Simulation summary

| compound | space group | system | functional | result |
|---|---|---|---|---|
| KHgS | No. 12 | - | r2SCAN | average volume per atom 28 Å^3/atom |
| Sc$_2$ZnO$_4$ | No. 160 | neutral scandium vacancy (V$_{Sc}$) (6-fold site), 28-atom supercell, referenced to the pure elements | PET-OMat-S (machine-learned potential) | ΔE$_f$ 12.4 eV |